Compound, Symmetry, Method, Result
monoclinic Cd2Si2SbAs3, #5, "a calculation of effective masses (r²SCAN on HSE06's structure, without spin-orbit coupling)", mean hole mass 0.25 mₑ; density-of-states mass of the electrons 0.08 mₑ; electron mass in the lightest direction 0.08 mₑ; electron mass in the heaviest direction 0.10 mₑ; electrons' distance to the next band at their edge 0.72 eV; density-of-states mass of the holes 0.30 mₑ
Ba2HfSnO6, I4/mmm, "a calculation of effective masses (r²SCAN on HSE06's structure, without spin-orbit coupling)", mean hole mass 2.02 mₑ; density-of-states mass of the electrons 0.51 mₑ; electron mass in the lightest direction 0.38 mₑ; electron mass in the heaviest direction 1.06 mₑ; electrons' distance to the next band at their edge 0.80 eV; density-of-states mass of the holes 5.97 mₑ
orthorhombic BiSr2TlS4, #65, "r²SCAN+rVV10, averaged at 300 K", mean hole mass 0.19 mₑ
hexagonal Li2O2, #189, "r²SCAN, averaged at 300 K", mean hole mass 2.27 mₑ